First-principles data

| Crystal | Symmetry | System | Functional | Remark | Energy of substitution [eV] |
|---|---|---|---|---|---|
| Ga2S2Te | - | As replacing Te (As(Te)) in a sheet, on 1 of 12 sublattice sites | DFT (PBEsol) | - | 0.36 |
| InAl5As2Sb4 | P3m1 | Sn substituting for Sb (site 3 of 4), 1 in 12 | r2SCAN meta-GGA | doubtful | 1.23 |
| Ca2Sn3O8 | C2/m | Ta substituting for Sn (site 1 of 2), 1 in 6 | PET-OMat-S (machine-learned potential) | - | -3.01 |
| Zr6FeBi2 | P31m, trigonal | Sn replacing Bi (Sn(Bi)), on 1 of 6 sublattice sites | r2SCAN meta-GGA | doubtful: a reported test of magnetic order or of stability may not show what is said of it | -0.26 |
| ZrSe3 | P2_1/m, monoclinic | Mo replacing Zr (Mo(Zr)), on 1 of 12 sublattice sites | r2SCAN+rVV10 | - | 3.87 |
| ordered In0.2Ga0.8As0.4Sb0.6 | Cm, monoclinic | Se replacing Sb (Se(Sb)) (next to 4 Ga), on 1 of 9 sublattice sites | DFT-LDA | doubtful: it includes the strain energy of another functional's geometry | -0.12 |
| Co3Si | I4/mcm, tetragonal | Ga replacing Si (Ga(Si)), on 1 of 8 sublattice sites | DFT (PBEsol) | - | 1.37 |
| In4HgSeTe2 | P2/m, monoclinic | Sb replacing Hg (Sb(Hg)), on 1 of 4 sublattice sites | PET-OMat-S (machine-learned potential) | - | 0.06 |
| In5Ga2P7 | P1, triclinic | Pb replacing In (Pb(In)) (site 3 of 5), on 1 of 10 sublattice sites | mBEEF | doubtful: it includes the strain energy of another functional's geometry | 1.70 |
| RbTl2InBr4 | P2/m, monoclinic | Hg replacing Tl (Hg(Tl)) (site 1 of 2), on 1 of 8 sublattice sites | SevenNet-0 (machine-learned potential) | - | 1.18 |
| SbSnPS6 | R3 | Pb substituting for Sb, 1 in 4 | PET-OMat-S (machine-learned potential) | - | -0.26 |
| PtS | P42/mmc | In substituting for Pt, 1 in 16 | SCAN | doubtful: it includes the strain energy of another functional's geometry | 0.48 |
| LaYb3S6 | P2_1/m, monoclinic | As replacing S (As(S)) (site 1 of 6), on 1 of 24 sublattice sites | r2SCAN meta-GGA | doubtful | -0.18 |
| ordered RbSbS0.5Se1.5 | P1, triclinic | I replacing Se (I(Se)) (site 1 of 3), on 1 of 12 sublattice sites | DFT-LDA | doubtful: it includes the strain energy of another functional's geometry | -0.21 |
| Ca4Ag3Ge | R-3m, rhombohedral | Bi replacing Ge (Bi(Ge)), on 1 of 4 sublattice sites | HSE06 hybrid DFT | - | -0.60 |
| UOs2Si2 | Fmmm, orthorhombic | Sb replacing Si (Sb(Si)), on 1 of 16 sublattice sites | DFT (PBEsol) | - | 2.20 |
| ordered Ge0.75Si0.25 | Pmc2_1, orthorhombic | Al replacing Ge (Al(Ge)) (site 3 of 3), on 1 of 24 sublattice sites | MS2 | doubtful: it includes the strain energy of another functional's geometry | 0.41 |
| α-As2Se3 | - | Hg replacing As (Hg(As)) (site 1 of 2), on 1 of 16 sublattice sites | r2SCAN+rVV10 | - | 1.11 |
| Ga2Te5 | I4/m, tetragonal | Ti replacing Te (Ti(Te)) (4-fold site), on 1 of 40 sublattice sites | DFT (PBEsol) | - | 0.39 |
| YbAu2 | I4/mmm | Y substituting for Yb, 1 in 9 | DFT (PBEsol) | - | -0.50 |
| SnSb2Te4 | R-3m, rhombohedral | Mo replacing Sn (Mo(Sn)), on 1 of 4 sublattice sites | SevenNet-l3i5 (machine-learned potential) | doubtful: it includes the strain energy of another functional's geometry | 0.96 |
| Pd6Cu2B | Fm-3m, cubic | Li replacing Pd (Li(Pd)), on 1 of 24 sublattice sites | MACE-MPA-0 (machine-learned potential) | - | -0.40 |
| Pt2Al | Fm-3m, cubic | Ir replacing Pt (Ir(Pt)), on 1 of 16 sublattice sites | r2SCAN+SOC | doubtful: it includes the strain energy of another functional's geometry | 1.02 |
| Nb4CuSi | P4/mcc | Au substituting for Cu, 1 in 4 | r2SCAN meta-GGA | - | -0.02 |